DFT results

an O vacancy in a stack of monoclinic HfO2(010) between TiN(001) electrodes with 7.5 more O per nm² (1.6 Å from the electrode's outer plane at interface 1, at a site bonded to 1 Hf + 1 Ti, 9.4×10¹³ per cm²) was studied in LAK (remark: one site in one model; only metastable here; not checked against measurements), where its formation energy at the Fermi energy of the electrode, using the O2 molecule as the chemical potential reference equals 3.95 eV, its E_scav of this O onto an interior N site of the electrode, that N pushed towards or into the interface (negative = favourable) equals 3.37 eV, its E_scav(O), this site → pre-existing V_N in the electrode (negative = exothermic) equals -1.24 eV and its reaction energy for moving this site's oxygen atom to the nearer interface (negative = exothermic) equals 1.69 eV.